First-principles data

r²SCAN run on Y2AuZn [P4/mmm] finished: real part of the dielectric function at 633 nm = -3.2, imaginary part of the dielectric constant at a wavelength of 633 nm = 12
r²SCAN run on SrMg2Rh [Cmcm] finished: real part of the dielectric function at 633 nm = -8.7, imaginary part of the dielectric constant at a wavelength of 633 nm = 15
r2SCAN+rVV10 run on SrBiSb2 [P4/mmm] finished: real part of the dielectric function at 633 nm = -23, imaginary part of the dielectric constant at a wavelength of 633 nm = 16
r²SCAN run on BaAuAl [P213] finished: real part of the dielectric function at 633 nm = -1.6, imaginary part of the dielectric constant at a wavelength of 633 nm = 16
r²SCAN run on Zn3CuBa2Ge4 [P-4m2] finished: real part of the dielectric function at 633 nm = 5.1, imaginary part of the dielectric constant at a wavelength of 633 nm = 14
r2SCAN+rVV10 run on AuLa2As [Cmcm] finished: real part of the dielectric function at 633 nm = 4.3, imaginary part of the dielectric constant at a wavelength of 633 nm = 7.3
r²SCAN run on La3SrO4Se3 [Amm2] finished: real part of the dielectric function at 633 nm = 0.25, imaginary part of the dielectric constant at a wavelength of 633 nm = 2.4
r²SCAN run on PdRh9Nb2 [P4/mmm] finished: real part of the dielectric function at 633 nm = -8.7, imaginary part of the dielectric constant at a wavelength of 633 nm = 46
r²SCAN run on PdBaSi2 [Cmcm] finished: real part of the dielectric function at 633 nm = -1.3, imaginary part of the dielectric constant at a wavelength of 633 nm = 10
r²SCAN run on Ga3Ag2La3 [Cmcm] finished: real part of the dielectric function at 633 nm = -1.3, imaginary part of the dielectric constant at a wavelength of 633 nm = 19
r²SCAN run on CaLaIn2 [I4/mmm] finished: real part of the dielectric function at 633 nm = -3.9, imaginary part of the dielectric constant at a wavelength of 633 nm = 19
r²SCAN run on CoY2Ge3 [Cm] finished: real part of the dielectric function at 633 nm = 1.1, imaginary part of the dielectric constant at a wavelength of 633 nm = 22